DFT results

- tetragonal KVCl4 (space group I41/amd, tetragonal): r²SCAN+U+rVV10 Vzz at the K nucleus -0.24 ×10²¹ V/m², η of the EFG at K 0.00, magnitude of the K quadrupole coupling constant 0.348 MHz, highest nuclear quadrupole resonance frequency of potassium 0.174 MHz, Vzz at the V nucleus -1.37 ×10²¹ V/m², η of the EFG at V 0.00